{"compound": "hexagonal La2O3", "space_group": "P-3m1", "system": "Ni on La's site, charge -1, spin 1, about C3v symmetry, nucleus: La with 7 O at 2.37 to 2.86 Å, 3.94 Å from the atom with the most spin, mean of 6 alike", "method": "r2SCAN on HSE06 geometries", "Voronoi atomic spin population ρ [electrons]": 0.002}
{"compound": "hydroxylated α-quartz SiO2(10-10) with 7.6 vicinal silanols nm⁻²", "system": "etch step (*O)3Si(OH) + H2O(g) + H2O(g) → (*O)2Si(OH)2 + *OH + H2O(g) (H2O breaking the Si-O back bond, with a second H2O as the proton's relay), in-plane cell area of 1.31 nm²", "method": "HSE06-D3(BJ)//r2SCAN+rVV10 with a ωB97M-V cluster correction", "remark": "r2SCAN+rVV10 missed its lab check on barriers; a lower path may exist", "barrier height ΔE‡ above the adsorbed pre-reaction complex [eV]": 2.44, "TS energy relative to isolated reactants [eV]": 1.20, "reverse activation energy relative to the adsorbed products [eV]": 0.07}
{"compound": "amorphous oxide with a metal composition of In:Ga:Zn = 2:1:1", "system": "Ga atom (bonded to 5 O at 1.82 to 2.31 Å), defect-free, melt-quenched sample 8", "method": "r2SCAN with semicore states", "remark": "such values missed their lab check; a learned potential made the glass", "C_Q (e²qQ/h) of ⁷¹Ga [MHz]": -22.9}
{"compound": "B-Nb2O5", "space_group": "C2/c", "system": "Re on Nb's site, with the pure elements as reservoirs", "method": "rev-vdW-DF2 with HSE06 band edges", "remark": "not checked against measurements", "formation energy (EF = Eg/2) [eV]": 3.13, "lowest-formation-energy charge state at midgap [e]": 2}
{"compound": "wurtzite AlN", "system": "ruthenium on the aluminum site (RuAl), charge -1, spin 1, about C3v symmetry, nucleus: Al with 4 N at 1.85 to 1.92 Å, 2.92 Å from the atom with the most spin, mean of 3 alike", "method": "HSE06", "remark": "the ground state is unsure; the sign means little, as η is near 1", "quadrupole coupling constant CQ(²⁷Al) [MHz]": -2.26, "electric field gradient asymmetry parameter": 0.97}
{"compound": "amorphous In-Ga-Zn oxide (In:Ga:Zn = 5:1:6)", "system": "H atom (neighbours Zn at 1.86 Å (which has 3 O), In at 2.02 Å (5 O), In at 2.02 Å (2 O); nearest O at 2.70 and 2.71 Å) at an O vacancy holding one H (charge 0; as H on metal; the missing O was bonded to 2 In and 2 Zn; nearest metals In at 1.6 Å, In at 2.1 Å, Zn at 2.3 Å, Zn at 3.1 Å and Zn at 3.5 Å)", "method": "HSE06 on r2SCAN geometries", "remark": "not checked against measurements; a learned potential made the glass; it may ionize in a larger cell; this form is never the stable one in HSE06", "¹H Fermi contact hyperfine coupling [MHz]": 126, "¹H hyperfine coupling tensor principal component (smallest in magnitude) [MHz]": 121, "¹H hyperfine coupling tensor principal component (intermediate in magnitude) [MHz]": 123, "¹H hyperfine coupling tensor principal component (largest in magnitude) [MHz]": 134}
{"compound": "CoSi2", "space_group": "Fm-3m", "system": "added Rh atom, having taken the site of one Co, which it pushed off", "method": "r2SCAN + defect scattering theory", "remark": "not checked against measurements; less reliable, as a host atom has left its site", "dilute-limit defect resistivity per at.% [μΩ cm per at.%]": 9.63}
{"compound": "pre-reaction complex of the gas-phase protolysis Al(C2H5)(NH2)2 + NH3 → Al(NH2)3 + C2H6", "system": "singlet spin state", "method": "r2SCAN-D4//ωB97X-D3(BJ)", "remark": "not checked against measurements", "298 K enthalpy referenced to the isolated reactants [kJ mol⁻¹]": -79.1}